Calculated properties

| Compound | Space group | Case | Theory | Remark | Result |
|---|---|---|---|---|---|
| o-HfO2 | Pca21 | Al–Y complex (AlHf–YHf), charge -1, spin 1/2, about C1 symmetry, nucleus: Hf with 7 O at 2.02 to 2.29 Å, 2.29 Å from the atom with the most spin | DD-PBE0 on HSE06 geometries | this charge is never the stable one; the electron may be partly the host's own | net spin on the atom (in its Voronoi cell) -0.007 electrons |
| Si-I | - | Sn–Cu complex (Sn_Si–Cu_i), charge 0, spin 1/2, about C2v symmetry, nucleus: Cu with 9 Si at 2.44 to 2.79 Å and 1 Sn at 2.77 Å, part of the defect and with the most spin | PBEsol on HSE06 geometries | probably depends on the cell's size | net spin on the atom (in its Voronoi cell) 0.089 electrons |
| monoclinic ZrO2 | - | Mn atom occupying a Zr lattice site (MnZr), charge -2, spin 5/2, about C1 symmetry, nucleus: Zr with 7 O at 1.97 to 2.33 Å, 3.85 Å from the atom with the most spin | r2SCAN on HSE06 geometries | - | net spin on the atom (in its Voronoi cell) 0.014 electrons |
| w-AlN | - | Hf–Ti complex (HfAl–TiAl), charge +1, spin 1/2, about Cs symmetry, nucleus: Ti with 4 N at 1.94 to 2.08 Å, part of the defect and with the most spin | r2SCAN on HSE06 geometries | - | net spin on the atom (in its Voronoi cell) 0.778 electrons |
| beta-Ga2O3 | C2/m | Be on Ga's site next to Fe on Ga's site, charge -1, spin 5/2, on the Ga site with 4 O at a mean 1.84 Å and the Ga site with 6 O at a mean 2.00 Å, about C1 symmetry, nucleus: Fe with 6 O at 1.91 to 2.26 Å, part of the defect and with the most spin | DD-PBE0 on HSE06 geometries | - | net spin on the atom (in its Voronoi cell) 4.302 electrons |
| zinc-blende SiGe | F-43m | Ag on Si's site, an ordered alloy, charge 0, spin 1/2, about Cs symmetry, nucleus: Si with 4 Ge at 2.38 to 2.40 Å, 4.67 Å from the atom with the most spin, mean of 2 alike | PBEsol on HSE06 geometries | not the lowest state that a search found; not HSE06's ground state; may be spin-contaminated; sensitive to the k-mesh | net spin on the atom (in its Voronoi cell) 0.022 electrons |
| corundum (Al2O3) | - | Ir atom occupying an Al lattice site (IrAl), charge -3, spin 1/2, about C1 symmetry, nucleus: O with 3 Al at 1.80 to 1.87 Å and 1 Ir at 2.25 Å, 2.25 Å from the atom with the most spin | r2SCAN on HSE06 geometries | this charge is never the stable one | net spin on the atom (in its Voronoi cell) 0.098 electrons |
| cubic Y2O3 | Ia-3 | Ca–Zr complex (CaY–ZrY), charge -1, spin 1/2, on the Y site with 6 O at a mean 2.28 Å and the Y site with 6 O at a mean 2.28 Å, about C1 symmetry, nucleus: Y with 6 O at 2.24 to 2.39 Å, 3.8 Å from the atom with the most spin | PBEsol on HSE06 geometries | - | net spin on the atom (in its Voronoi cell) 0.117 electrons |
| rutile TiO2 | P42/mnm | Ni on Ti's site, charge -1, spin 1/2, about C2h symmetry, nucleus: Ni with 6 O at 1.91 to 2.05 Å, part of the defect and with the most spin | r2SCAN on HSE06 geometries | - | net spin on the atom (in its Voronoi cell) 0.912 electrons |
| hafnon (HfSiO4) | - | F–vacancy complex (FO–VHf), charge 0, spin 1/2, about C1 symmetry, nucleus: Hf with 8 O at 1.97 to 2.39 Å, 2.39 Å from the atom with the most spin | PBEsol on HSE06 geometries | this charge is never the stable one | net spin on the atom (in its Voronoi cell) -0.008 electrons |
| zinc-blende SiC | - | B–N complex (BC–NC), 3C polytype, charge +1, spin 1/2, about Cs symmetry, nucleus: Si with 4 C at 1.88 to 1.90 Å, 4.76 Å from the atom with the most spin, mean of 2 alike | PBEsol on HSE06 geometries | - | net spin on the atom (in its Voronoi cell) 0.011 electrons |
| zinc-blende GaAs | - | Ga–vacancy complex (GaAs–VAs), charge +2, spin 1/2, about Cs symmetry, nucleus: Ga with 1 Ga at 2.35 Å and 2 As at 2.43 to 2.44 Å, 2.35 Å from the atom with the most spin | PBEsol on HSE06 geometries | probably depends on the cell's size | net spin on the atom (in its Voronoi cell) 0.001 electrons |
| β-Si3N4 | P63/m | Tc on Si's site, charge +2, spin 1/2, about Cs symmetry, nucleus: Si with 4 N at 1.71 to 1.78 Å, 3.05 Å from the atom with the most spin | PBEsol on HSE06 geometries | - | net spin on the atom (in its Voronoi cell) 0.011 electrons |
| wurtzite ZnO | P63mc | Tc on Zn's site, charge +2, spin 1/2, about Cs symmetry, nucleus: Tc with 5 O at 1.84 to 2.15 Å, part of the defect and with the most spin | r2SCAN on HSE06 geometries | the ground state is unsure | net spin on the atom (in its Voronoi cell) 0.793 electrons |
| ordered Hf0.5Zr0.5O2 | Pc | W atom occupying a Hf lattice site (WHf), polar orthorhombic phase, Hf and Zr in alternate (001) planes, charge -2, spin 1, about C1 symmetry, nucleus: W with 6 O at 2.07 to 2.28 Å and 1 Zr at 2.87 Å, part of the defect and with the most spin | r2SCAN on HSE06 geometries | this charge is never the stable one | net spin on the atom (in its Voronoi cell) 1.532 electrons |
| α-quartz SiO2 | - | C–K complex (C_Si–K_i), charge 0, spin 1/2, about C1 symmetry, nucleus: Si with 4 O at 1.60 to 1.64 Å, 2.67 Å from the atom with the most spin | PBEsol on HSE06 geometries | - | net spin on the atom (in its Voronoi cell) 0.005 electrons |
| zircon (ZrSiO4) | - | P–vacancy complex (PSi–VO), charge 0, spin 1/2, about Cs symmetry, nucleus: Si with 4 O at 1.62 to 1.63 Å, 7.3 Å from the atom with the most spin | PBEsol on HSE06 geometries | - | net spin on the atom (in its Voronoi cell) 0.002 electrons |
| cassiterite (SnO2) | - | Sb–Zn complex (SbSn–ZnSn), charge 0, spin 1/2, about Cs symmetry, nucleus: Sn with 6 O at 2.01 to 2.08 Å, 4.69 Å from the atom with the most spin | r2SCAN on HSE06 geometries | - | net spin on the atom (in its Voronoi cell) -0.001 electrons |
| GaP | - | Tc atom occupying a Ga lattice site, charge -1, spin 1/2, about C3v symmetry, nucleus: P with 4 Ga at 2.35 to 2.37 Å, 6.02 Å from the atom with the most spin, mean of 3 alike | DFT-HSE06 | - | net spin on the atom (in its Voronoi cell) 0.018 electrons; net s spin on the atom (in its PAW sphere) 0.004 electrons; net p spin on the atom (in its PAW sphere) 0.008 electrons |
| C | Fd-3m | N on C's site next to S on C's site, charge 0, spin 1/2, about Cs symmetry, nucleus: C with 3 C at 1.49 to 1.53 Å and 1 S at 1.77 Å, 1.77 Å from the atom with the most spin | r2SCAN on HSE06 geometries | this charge is never the stable one | net spin on the atom (in its Voronoi cell) 0.104 electrons |
| wurtzite GaN | - | Mn–F complex (Mn_Ga–F_i), charge +2, spin 1/2, about Cs symmetry, nucleus: Ga with 4 N at 1.93 to 1.99 Å, 3.19 Å from the atom with the most spin, mean of 2 alike | DFT-HSE06 | may be spin-contaminated | net spin on the atom (in its Voronoi cell) 0.009 electrons; net s spin on the atom (in its PAW sphere) 0.003 electrons; net p spin on the atom (in its PAW sphere) 0.006 electrons |
| zinc-blende InP | - | P–vacancy complex (PIn–VIn), charge 0, spin 1/2, about Cs symmetry, nucleus: In with 4 P at 2.51 to 2.73 Å, 6.27 Å from the atom with the most spin, mean of 2 alike | PBEsol on HSE06 geometries | a lower, rearranged state exists | net spin on the atom (in its Voronoi cell) 0.010 electrons |